Computed values

A Mo atom (in F5Mo; bonded to 5 F, and to O of the surface) of reacted MoF6 (split into F5Mo (on Hf and O) and F (on Hf)) on fluorinated m-HfO₂(001) with 7.6 bridging F/nm² (adsorbate coverage of 0.95 per nm²) was studied in HSE06 ΔSCF on r2SCAN+rVV10 geometries (remark: not checked against measurements; one of several forms of this termination; the surface is metastable, as it has a lower form; other products may be lower; less sure, as electrons probably drifted into a level that the hole pulls down; less sure for a transition metal in a compound), where its XPS chemical shift of Mo 3d5/2 vs. Mo bonded to 6 F in MoF₆(g) equals -2.65 eV.